Calculated properties

| Compound | Method | Remark | Result |
|---|---|---|---|
| P-4m2 AlGaAs2(112) [zincblende (110)] on P-4m2 CdZnTe2(100) [zincblende (110)] | r2SCAN+rVV10 with HSE06 band edges | - | valence band offset E$_{v}$(AlGaAs$_{2}$) − E$_{v}$(CdZnTe$_{2}$) 0.12 eV; conduction band offset E$_{c}$(AlGaAs$_{2}$) − E$_{c}$(CdZnTe$_{2}$) 0.34 eV |
| trigonal SrMg$_{2}$Sb$_{2}$ (0001) covered by cubic germanium telluride (111) | r2SCAN+rVV10 with HSE06 band edges | - | valence band offset E$_{v}$(GeTe) − E$_{v}$(SrMg$_{2}$Sb$_{2}$) 0.27 eV; conduction band offset E$_{c}$(GeTe) − E$_{c}$(SrMg$_{2}$Sb$_{2}$) -0.74 eV |
| P-3m1 CaCd2P2(0001) on C2/c SrSiO3(10-1) | r2SCAN+rVV10 with HSE06 band edges | - | valence band offset E$_{v}$(CaCd$_{2}$P$_{2}$) − E$_{v}$(SrSiO$_{3}$) 4.01 eV; conduction band offset E$_{c}$(CaCd$_{2}$P$_{2}$) − E$_{c}$(SrSiO$_{3}$) -0.83 eV |
| I-42d CdSiAs2(110) on P-4m2 InGaP2(100) [zincblende (110)] | HSE06 | not checked against measurements | valence band offset E$_{v}$(CdSiAs$_{2}$) − E$_{v}$(InGaP$_{2}$) 0.19 eV; conduction band offset E$_{c}$(CdSiAs$_{2}$) − E$_{c}$(InGaP$_{2}$) -0.14 eV |